trigonal Sn2GeSi in P3m1 | DFT-PBEsol | cell volume per atom: 28.1 Å^3/atom
trigonal ScTaSe2Te2 in P3m1, Bi-for-Te substitution (Bi_Te) (next to 3 Ta), dopant: Bi, 25% | PW91 | average DOS within approximately ±0.4 eV of the Fermi level: 0.525 states/eV per atom
trigonal MgCdZn2O4 (magnesium cadmium zinc oxide) in P3m1 | DFT-PBEsol | directionally averaged hole effective mass (harmonic mean): 0.490 m0 | isotropic shear modulus μ (Hill approximation): 30.70 GPa | aggregate Young's modulus Y (VRH): 85.25 GPa | C11: 170.3 GPa | C12: 104.2 GPa
orthorhombic TaTiV2Si8 (tantalum titanium vanadium silicide) in C222 | DFT-PBE | density: 5.634 g/cm^3 | mean nearest-neighbour distance: 2.506 Å | length of lattice vector a: 8.196 Å | unit cell dimension b: 8.522 Å | lattice parameter c: 4.687 Å | average distance between Ti and its 10 nearest neighbours: 2.630 Å
Bi2Te2Se in R-3m, sheet, 2 layers | HSE06@PBE | calculated E_gap: 0.76 eV [expt.: bulk Bi2Te2Se (R-3m): band gap 0.3 eV]
hexagonal Ni2PAs (11-20) in P-6m2, 3.5 Å thick | DFT-r2SCAN | average DOS within approximately ±0.2 eV of the Fermi level: 0.492 states/eV per atom
hexagonal GaSe (gallium selenide) in P63/mmc, (11-20) facet, 5.7 Å thick | DFT-PBE | E_surf: 0.36 J/m2
4H-Ge, neutral Li interstitial (Li_i), 32-atom supercell, elemental reference states | PET-MAD-S 1.6 (machine-learned potential) | defect formation energy: -0.23 eV
tetragonal CoNiAl2 intermetallic in P4/mmm, (110) facet, 8.2 Å thick | DFT-PBE | net magnetization: 0.05 μ_B/atom
monoclinic IrNiGe2 (iridium nickel germanide) in P21/m, (010) facet, 5.4 Å thick | DFT-PBEsol | average DOS within approximately ±0.2 eV of the Fermi level: 0.488 states/eV per atom
GeSiO4 in P2/c | DFT-r2SCAN | length of lattice vector a: 4.201 Å | unit cell dimension b: 5.183 Å | lattice parameter c: 4.625 Å | density: 5.432 g/cm^3 | mean nearest-neighbour distance: 1.784 Å | angle between the a and c axes of the conventional cell: 91.25 °
orthorhombic HfZrTaNb2N5 in Imm2 | SCAN | average DOS within approximately ±0.4 eV of the Fermi level: 0.360 states/eV per atom
Pt2GeSi in Pmc21, Fe substituting for Pt (next to 4 Ge, 4 Pt and 2 Si), 1 in 16 | DFT-PBEsol | substitution energy E_sub: 0.31 eV
orthorhombic AgAuO (silver gold oxide) in Cmme, Ni-for-Au substitution (Ni_Au), 1-in-8 replacement | B3LYP (remark: doubtful: the step to a band edge, which was taken from another method's bands, may not hold here) | calculated maximum gap around the Fermi energy: 2.318 eV | calculated highest occupied to lowest unoccupied eigenvalue gap: 2.318 eV
monoclinic W2TiSnS8 (tungsten titanium tin sulfide) in C2/m | DFT-PBEsol | enthalpy of formation: -0.73 eV atom⁻¹
cubic Ta (111) in Im-3m, 8.5 Å thick | DFT-PBEsol | mean nearest-neighbour distance: 2.692 Å | slab thickness d between the centres of the outermost atoms: 6.972 Å | minimum interatomic distance: 2.612 Å
bixbyite In2O3 in Ia-3 | r2SCAN0+D4 | calculated maximum gap around the Fermi energy: 3.656 eV | calculated highest occupied to lowest unoccupied eigenvalue gap: 3.656 eV [expt.: optical gap 3.7 eV]
tetragonal YOCl (100) in P4/nmm, 9.8 Å thick | PBE0@PBE | electron affinity: 1.03 eV
tetragonal WRe2O9 (tungsten rhenium oxide) in P4/mmm, N-for-O substitution (N_O) (site 1 of 4), dopant: N, 11.1% | DFT-PBE (remark: doubtful) | average DOS within approximately ±0.4 eV of the Fermi level: 0.171 states/eV per atom
monoclinic InGa6AlN8 (indium gallium aluminum nitride) in Pm, C-for-N substitution (C_N) (site 6 of 8), dopant: C, 12.5% | TASK (remark: doubtful: the moment doesn't fit the electron count, so bands are partly filled on this k-mesh) | calculated maximum gap around the Fermi energy: 1.144 eV | calculated highest occupied to lowest unoccupied eigenvalue gap: 0.000 eV
rhombohedral In4SiGe3O14 in R-3m | SevenNet-0+D3(BJ) (machine-learned potential) | isotropic shear modulus μ (Hill approximation): 81.92 GPa | aggregate Young's modulus Y (VRH): 217.9 GPa | Γ-point frequency of the computational cell's topmost phonon branch: 808.6 cm-1 | Hill-averaged Poisson ratio: 0.330 | longitudinal acoustic velocity (polycrystalline average): 6.951 km s⁻¹ | transverse sound velocity vt of the polycrystalline aggregate: 3.504 km s⁻¹
cubic Li2AgAl intermetallic in F-43m, (110) facet, 6.6 Å thick | MACE-MPA-0 (machine-learned potential) | E_surf: 0.79 J/m2
ZnCuF4 in I4/mcm | DFT-PBE | net magnetization: 0.17 μ_B/atom
trigonal TiVI6 (titanium vanadium iodide) in P-31m, neutral I monovacancy (v_I), supercell of 24 atoms | DFT-PBE | average DOS within approximately ±0.4 eV of the Fermi level: 0.671 states/eV per atom | electron spin polarization in an energy window around EF: 50.64 % | total spin moment per cell: 7.988 Bohr magnetons | max. atomic spin moment ms: 2.434 Bohr magnetons